* substitutional C at one Te site next to a vacant Te site in the same Te plane of freestanding single-layer 2H-MoTe₂: rev-vdW-DF2 stable defect charge q (E_F = midgap) 0.00 e
* B_i (intralayer) in free-standing monolayer 1T-HfS₂: dielectric-dependent range-separated hybrid r2SCAN (remark: a further charge may be stable) stable defect charge q (E_F = midgap) 1 e, highest thermodynamically stable charge state 2 e, lowest thermodynamically stable charge state -1 e
* Rh substituting for Pt next to a Se vacancy in free-standing monolayer 1T-PtSe₂: r2SCAN+rVV10 stable defect charge q (E_F = midgap) 0.00 e
* Co_W–H_ad defect pair in a free-standing trigonal-prismatic (2H) WSe₂ monolayer: dielectric-dependent range-separated hybrid r2SCAN (remark: a charge is only barely stable) stable defect charge q (E_F = midgap) 0.00 e, highest thermodynamically stable charge state 1 e, lowest thermodynamically stable charge state -2 e
* monolayer puckered GeS (free-standing) containing Se_S: dielectric-dependent range-separated hybrid r2SCAN stable defect charge q (E_F = midgap) 0.00 e, sole stable charge state 0.00 e
* Se-site Sb in free-standing 1T-SnSe₂ single layer: dielectric-dependent range-separated hybrid r2SCAN stable defect charge q (E_F = midgap) 1 e, highest thermodynamically stable charge state 1 e, lowest thermodynamically stable charge state -1 e
* Pb substituting for Mo in free-standing monolayer 2H-MoS₂: HSE06 (remark: a charge is only barely stable) stable defect charge q (E_F = midgap) 0.00 e, highest thermodynamically stable charge state 1 e, lowest thermodynamically stable charge state -2 e
* Re on Sn's site in free-standing monolayer 1T-SnS2: rev-vdW-DF2 stable defect charge q (E_F = midgap) 0.00 e
* cubic BN, silicon interstitial, μ_i = μ_i(pure element) for every species: HSE06 (remark: a lower state may be missing; the guest may have taken a host atom's site; not checked against measurements) q minimizing the formation energy E_f(q) at E_F = E_g/2 above the VBM 1 e, formation energy E_f of the defect with charge +4 for a Fermi level at the top of the valence band 4.46 eV, formation energy E_f of the defect with charge +1 for a Fermi level at the top of the valence band 10.05 eV
* an adatom of Si on free-standing monolayer MoSi2N4: HSE06 stable defect charge q (E_F = midgap) 0.00 e, highest thermodynamically stable charge state 1 e, lowest thermodynamically stable charge state 0.00 e
* Ni on W's site beside a vacancy of S in free-standing monolayer 2H-WS2: rev-vdW-DF2 stable defect charge q (E_F = midgap) 0.00 e
* Cr_Mo–H_ad defect pair in a free-standing trigonal-prismatic (2H) MoSe₂ monolayer: r2SCAN+rVV10 stable defect charge q (E_F = midgap) 0.00 e